Calculated properties

- amorphous InGaZnO4 (cooled at 3 K/ps), O atom (bonded to 2 In and 1 Zn; 3.64 Å from the defect) at an O vacancy (charge +2; the missing O was bonded to 2 Ga and 1 Zn; nearest metals Ga at 1.9 Å, Ga at 2.0 Å, Zn at 2.7 Å, Zn at 2.8 Å and Zn at 3.2 Å): r²SCAN (remark: such values missed their lab check; a learned potential made the glass) ¹⁷O quadrupole coupling C_Q (eQV_zz/h) 4.81 MHz, asymmetry parameter η of the electric field gradient tensor 0.55